Simulation summary

Formula, Symmetry, Case, Functional, Remark, me* [m₀], measured
Ge2Ga2O5, P-3m1, -, rev-vdW-DF2, -, 0.97, -
B3NP2, Imm2, +2% biaxial strain in the (100) plane, DFT (LDA), doubtful, 0.37, -
Zn2SnSiO6, R3, -, mBJ, -, 0.36, -
MgZnTe2, P-4m2, +2.4% biaxial strain in the (110) plane, DFT (LDA), -, 0.10, -
WMoS2Se2, P3m1, at 1.5 GPa, DFT-PBE, -, 0.51, -
Ge2SSe3, C2, -1.2% biaxial strain in the (001) plane, DFT (r2SCAN), -, 0.76, -
Mg2ZrTiO6, Amm2, -, DFT-PBEsol, -, 0.52, -
BaYbPI, R3m, -, DFT-PBE, -, 0.48, -
alpha-quartz SiO2, -, -, PBE+D4, doubtful: the differences between the cells may be largely numerical noise or rounding, 0.50, "SiO2 (amorphous): electron mass = 0.5 m_e (film, tunnelling effective mass, thermally grown thin oxide, Fowler-Nordheim tunnelling)"
CdSeMoO6, -, "freestanding sheet, +1.5% biaxial strain in its plane", WC, -, 2.80, -
Rb3K3Ag2O2, P-4m2, -, DFT-PBE, doubtful: the gap is so narrow that the bands may be inverted, 0.29, -
MgInAlO4, Imma, +1% uniaxial strain along [001], DFT-PBEsol, -, 0.30, -